DFT results

cubic K2BaAs6 (Pa-3) was studied in HSE06, where its calculated least direct gap equals 0.70 eV and its density equals 3.91 g/cm³.

monoclinic barium metatantalate (BaTa2O6) (C2/m) was studied in r2SCANh, where its calculated least direct gap equals 5.52 eV, its calculated band gap with spin-orbit coupling equals 5.38 eV, its density equals 7.04 g/cm³ and its energy above competing phases equals 66 meV/atom. Experimentally, BaTa2O6 (hexagonal, P6/mmm) has a density of 7.65 g/cm³ (experimental density). Experimentally, BaTa2O6 (orthorhombic) has a band gap of 4.1 eV. Experimentally, BaTa2O6 (tetragonal, P4/mbm) has a band gap of 3.8 eV.

LuSe2 (Pnma) was studied in vdW-DF-cx, where its calculated least direct gap equals 0.89 eV.

cubic Cs2NaIrF6 (Fm-3m) was studied in HSE06, where its calculated least direct gap equals 4.46 eV.